Calculated properties

Crystal & Space group & Case & Method & Remark & Specific surface energy [J/m^2] \\
\hline
hexagonal sodium bismuthide & P6$_3$/mmc & (0001) face, t$_{film}$ = 4.8 Å & DFT (PBE) & doubtful: it includes the strain energy of another functional's geometry & 0.25 \\